{"formula": "NbIrPb", "sg": "F-43m", "xc": "evGW0@PBEsol", "theoretical energy gap [eV]": 1.0}